First-principles data

BEEF-vdW run on CaMg6Lu (P-6m2) finished: elastic stiffness constant C33 = 78.65 GPa, elastic stiffness constant C44 = 19.61 GPa, VRH Poisson's ratio = 0.334, polycrystalline longitudinal elastic wave velocity v_l = 4.246 km/s, polycrystalline shear wave velocity = 2.121 km/s, Debye temperature from elastic constants = 240.4 K
TM run on hexagonal Al1 La3 Mn1 S7 (#173), spins ferromagnetic finished: largest atomic spin magnetic moment = 4.253 μ_B
PET-MAD-S 1.6 (machine-learned potential) run on tetragonal Cd2 Cu1 Sc1 Te4 (#121), on the lattice of CuCd2GaTe4 finished: elastic stiffness constant C44 = 13.82 GPa, VRH Poisson's ratio = 0.427, polycrystalline longitudinal elastic wave velocity v_l = 3.421 km/s, polycrystalline shear wave velocity = 1.217 km/s, Debye temperature from elastic constants = 130.9 K
HSE12 run on rhombohedral K1 Sc1 Te2 (#166), on the lattice of RbScTe2 finished: theoretical VBM–CBM gap = 1.90 eV
PBEsol run on Ti3Ag3Au (Cmmm), -0.8% biaxial strain in the (010) plane finished: largest Au–ligand distance in the first coordination shell = 3.288 Å, ε_⊥ (normal to the (010) plane) = 0.959 %
PBEsol run on rhombohedral Hg4 Se2 Sn1 Te3 (#166) finished: cell volume per atom = 26.1 Å³/atom
PBEsol+DMFT run on MgNi2Si2 (Cmcm) finished: theoretical VBM–CBM gap = 0.00 eV
LDA run on BaPbTaNbO6 (F-43m) finished: formation energy = -2.87 eV atom⁻¹